First-principles data

Task: estimate the r2SCAN+D3(BJ)-ATM+SOC result for cubic CdMgGe (F4̄3m) (uniaxial [111] strain of +2.25%).
Answer: cell volume per atom 22 Å³ per atom

Q: What does mBEEF give for trigonal PtSn₂HfSe₈ (P3m1)?
A: The calculated minimum direct energy gap is 1.263 eV.

Q: What does DD-r2SCANH give for cubic HgSrKSb (P4̄3m)?
A: The calculated energy gap is 1.5 eV.

Q: What does PBEsol give for trigonal In₄NAsBi₂ (P3m1)?
A: The cell volume per atom is 29 Å³ per atom.

Q: What does LDA give for orthorhombic WTe₃ (Cmcm) (under +1.8% shear between [001] and [100])?
A: The DOS near E_F (about ±0.2 eV) is 0.404 states/eV per atom, the elastic strain energy is 1.527 meV/atom and the stress in shear is 1.112 GPa.

Q: What does HSE06 give for orthorhombic TaGa₂SbO₈ (Cmmm) (at 12 GPa)?
A: The cell volume per atom is 10 Å³ per atom.

Task: estimate the HSE06 result for trigonal Sc₂YTe₃ (P3̄m1).
Answer: DOS near E_F (about ±0.2 eV) 0.559 states/eV per atom

Q: What does RPA@PBEsol give for orthorhombic Co₃Ge (Cmcm) (ferromagnetic order) (remark: doubtful: it includes the strain energy of another functional's geometry)?
A: The formation energy per atom is -0.1 eV per atom.

Q: What does HSE06 give for trigonal Mg₇HgS₆Se₂ (P3m1)?
A: The formation energy per atom is -1.3 eV per atom.

Task: estimate the PBEsol result for tetragonal Cd₂CaSrO₄ (I4/mmm).
Answer: formation energy per atom -1.8 eV per atom

Task: estimate the r2SCAN+D3(BJ) result for trigonal W₃NbS₃Se₅ (P3m1) (+2% (0001) biaxial strain, out-of-plane dimension fixed).
Answer: nearest-neighbor distance averaged over all atoms 2.510 Å, d_min(Se–first shell) 2.541 Å and first-shell Se bond distance (max.) 2.553 Å

Task: estimate the PBEsol result for trigonal Zn₂Cd₂Se₃Te (P3m1).
Answer: cell volume per atom 26 Å³ per atom